| Compound | System | Theory | Remark | C_Q(¹⁷O) [MHz] | ηQ |
|---|---|---|---|---|---|
| reduced-density amorphous InGaZnO4 (ρ = 5.53 g cm⁻³) | O atom (bonded to 1 Ga and 2 Zn; 3.92 Å from the defect) at an O vacancy holding two H (charge 0; as two H on metals; the missing O was bonded to 3 In and 1 Ga; nearest metals Ga at 1.9 Å, In at 2.3 Å, In at 2.4 Å, In at 2.8 Å and In at 3.6 Å) | DFT-r2SCAN | such values missed their lab check; a learned potential made the glass; includes a lasting rearrangement of the glass | 4.47 | 0.68 |